Task: estimate the r2SCAN on HSE06 geometries result for Al at the Mg position paired with Ti at the Mg position in magnesium oxide MgO (charge +1, spin 1, about C2v symmetry, nucleus: O with 5 Mg at 2.08 to 2.12 Å and 1 Ti at 2.14 Å, 2.14 Å from the atom with the most spin, mean of 2 alike) (remark: in a test radical the isotropic part was over 25% off the all-electron value).
Answer: ¹⁷O isotropic hyperfine coupling constant -2.74 MHz and anisotropic part b of the ¹⁷O hyperfine interaction (A∥ = a_iso + 2b) -1.91 MHz

Q: What does r2SCAN on HSE06 geometries give for F at the O position paired with Si at the Hf position in ordered Hf0.5Zr0.5O2 (#7) (polar orthorhombic phase, Hf and Zr in alternate (001) planes, charge 0, spin 1/2, on the O site with 2 Hf and 1 Zr at a mean 2.11 Å, about C1 symmetry, nucleus: O with 1 Si at 1.70 Å and 2 Zr at 2.11 to 2.26 Å, 1.7 Å from the atom with the most spin) (remark: this charge is never the stable one; in a test radical the isotropic part was over 25% off the all-electron value)?
A: The ¹⁷O isotropic hyperfine coupling constant is -41.8 MHz and the anisotropic part b of the ¹⁷O hyperfine interaction (A∥ = a_iso + 2b) is -5.87 MHz.

Task: estimate the r2SCAN on HSE06 geometries result for Ca at the Zr position paired with Ta at the Zr position in m-ZrO2 (charge 0, spin 1/2, about C1 symmetry, nucleus: O with 2 Zr at 2.01 Å and 1 Ca at 2.31 Å, 2.89 Å from the atom with the most spin) (remark: this charge is never the stable one; in a test radical the isotropic part was over 25% off the all-electron value).
Answer: ¹⁷O isotropic hyperfine coupling constant -5.96 MHz and anisotropic part b of the ¹⁷O hyperfine interaction (A∥ = a_iso + 2b) -6.67 MHz

Q: What does HSE06 give for Hf at the La position paired with N at the O position in hexagonal La2O3 (charge +1, spin 1/2, on the O site with 6 La at a mean 2.73 Å, about C1 symmetry, nucleus: O with 1 Hf at 2.12 Å and 3 La at 2.47 to 2.58 Å, 2.63 Å from the atom with the most spin) (remark: this charge is never the stable one)?
A: The ¹⁷O isotropic hyperfine coupling constant is -22.1 MHz, the anisotropic part b of the ¹⁷O hyperfine interaction (A∥ = a_iso + 2b) is -12.7 MHz, the oxygen-17 quadrupole coupling constant (QCC) is -1.14 MHz, the asymmetry parameter η is 0.35, the local spin population from Voronoi analysis is 0.075 electrons and the s-orbital spin population in the atom's PAW sphere is 0.003 electrons.

Task: estimate the PBEsol on HSE06 geometries result for Hf at the Al position paired with Zr at the Al position in α-Al2O3 (charge +1, spin 1/2, about C3 symmetry, nucleus: O with 3 Al at 1.85 to 2.01 Å and 1 Hf at 2.00 Å, 4.04 Å from the atom with the most spin, mean of 3 alike).
Answer: ¹⁷O isotropic hyperfine coupling constant -0.49 MHz, anisotropic part b of the ¹⁷O hyperfine interaction (A∥ = a_iso + 2b) -1.79 MHz and local spin population from Voronoi analysis 0.016 electrons

Q: What does r2SCAN on HSE06 geometries give for Mg on Hf's site next to Zr on Hf's site in monoclinic HfO2 (P21/c) (charge -1, spin 1/2, about C1 symmetry, nucleus: O with 3 Hf at 2.03 to 2.16 Å, 2.82 Å from the atom with the most spin) (remark: this charge is never the stable one; in a test radical the isotropic part was over 25% off the all-electron value)?
A: The ¹⁷O isotropic hyperfine coupling constant is -8.76 MHz and the anisotropic part b of the ¹⁷O hyperfine interaction (A∥ = a_iso + 2b) is -8.41 MHz.

Q: What does r2SCAN on HSE06 geometries give for As at the Si position paired with Zr at the Si position in α-quartz SiO2 (charge 0, spin 1/2, about C1 symmetry, nucleus: O with 1 Si at 1.63 Å and 1 As at 1.79 Å, 1.79 Å from the atom with the most spin) (remark: this charge is never the stable one; in a test radical the isotropic part was over 25% off the all-electron value)?
A: The ¹⁷O isotropic hyperfine coupling constant is -142 MHz and the anisotropic part b of the ¹⁷O hyperfine interaction (A∥ = a_iso + 2b) is -32.0 MHz.

Task: estimate the r2SCAN on HSE06 geometries result for Ag at the Zn position paired with N at the O position in zinc oxide ZnO (charge +1, spin 1/2, about Cs symmetry, nucleus: O with 4 Zn at 1.93 to 2.03 Å, 4.8 Å from the atom with the most spin) (remark: this charge is never the stable one; the ground state is unsure; in a test radical the isotropic part was over 25% off the all-electron value).
Answer: ¹⁷O isotropic hyperfine coupling constant 6.90 MHz and anisotropic part b of the ¹⁷O hyperfine interaction (A∥ = a_iso + 2b) 2.77 MHz

Task: estimate the PBEsol on HSE06 geometries result for La at the Hf position paired with interstitial H in zircon-type HfSiO4 (charge +1, spin 1/2, about C1 symmetry, nucleus: O with 1 Si at 1.66 Å and 2 Hf at 2.19 to 2.30 Å, 2.24 Å from the atom with the most spin) (remark: the defect's images may have set the spin's place).
Answer: ¹⁷O isotropic hyperfine coupling constant -35.1 MHz, anisotropic part b of the ¹⁷O hyperfine interaction (A∥ = a_iso + 2b) -51.1 MHz and local spin population from Voronoi analysis 0.320 electrons

Q: What does HSE06 give for Al at the Sn position paired with Nb at the Sn position in rutile SnO2 (charge +1, spin 1/2, about Cs symmetry, nucleus: O with 1 Al at 2.03 Å and 2 Sn at 2.22 to 2.25 Å, with the most spin)?
A: The ¹⁷O isotropic hyperfine coupling constant is -53.8 MHz, the anisotropic part b of the ¹⁷O hyperfine interaction (A∥ = a_iso + 2b) is -129 MHz, the oxygen-17 quadrupole coupling constant (QCC) is -13.0 MHz, the asymmetry parameter η is 0.10, the local spin population from Voronoi analysis is 0.876 electrons and the s-orbital spin population in the atom's PAW sphere is 0.013 electrons.

Task: estimate the r2SCAN on HSE06 geometries result for Ni on Ti's site in rutile TiO2 (P42/mnm) (charge +1, spin 1/2, about C1 symmetry, nucleus: O with 1 Ni at 1.88 Å and 2 Ti at 1.90 to 2.07 Å, 2.62 Å from the atom with the most spin) (remark: this charge is never the stable one; the ground state is unsure; in a test radical the isotropic part was over 25% off the all-electron value).
Answer: ¹⁷O isotropic hyperfine coupling constant -4.07 MHz and anisotropic part b of the ¹⁷O hyperfine interaction (A∥ = a_iso + 2b) -4.35 MHz

Q: What does DD-PBE0 on HSE06 geometries give for La on Zr's site next to La on Zr's site in ZrSiO4 (I41/amd) (charge +2, spin 2, about C2 symmetry, nucleus: O with 1 Si at 1.65 Å and 2 Zr at 2.20 to 2.30 Å, 2.3 Å from the atom with the most spin, mean of 2 alike) (remark: the defect's images may have set the spin's place)?
A: The ¹⁷O isotropic hyperfine coupling constant is -11.4 MHz, the anisotropic part b of the ¹⁷O hyperfine interaction (A∥ = a_iso + 2b) is -11.8 MHz, the oxygen-17 quadrupole coupling constant (QCC) is 3.50 MHz and the local spin population from Voronoi analysis is 0.281 electrons.

Task: estimate the HSE06 result for Au on Ge's site in rutile GeO2 (P42/mnm) (charge 0, spin 1/2, about C2h symmetry, nucleus: O with 3 Ge at 1.87 to 1.90 Å, 4.47 Å from the atom with the most spin, mean of 4 alike).
Answer: ¹⁷O isotropic hyperfine coupling constant -2.74 MHz, anisotropic part b of the ¹⁷O hyperfine interaction (A∥ = a_iso + 2b) -1.59 MHz, oxygen-17 quadrupole coupling constant (QCC) 8.06 MHz, asymmetry parameter η 0.15, local spin population from Voronoi analysis 0.008 electrons and Np↑ − Np↓ in the atom's PAW sphere 0.007 electrons

Task: estimate the PBEsol on HSE06 geometries result for Os at the Ga position in monoclinic Ga2O3 (charge +1, spin 1, on the Ga site with 6 O at a mean 2.00 Å, about Cs symmetry, nucleus: O with 3 Ga at 1.90 to 2.17 Å and 1 Os at 1.98 Å, 1.98 Å from the atom with the most spin).
Answer: ¹⁷O isotropic hyperfine coupling constant 0.21 MHz, anisotropic part b of the ¹⁷O hyperfine interaction (A∥ = a_iso + 2b) 3.18 MHz, oxygen-17 quadrupole coupling constant (QCC) -2.38 MHz and local spin population from Voronoi analysis 0.090 electrons

Task: estimate the r2SCAN on HSE06 geometries result for Br at the O position in c-In2O3 (charge +2, spin 1/2, about C1 symmetry, nucleus: O with 4 In at 2.12 to 2.25 Å, 2.69 Å from the atom with the most spin) (remark: in a test radical the isotropic part was over 25% off the all-electron value).
Answer: ¹⁷O isotropic hyperfine coupling constant -9.75 MHz and anisotropic part b of the ¹⁷O hyperfine interaction (A∥ = a_iso + 2b) -11.9 MHz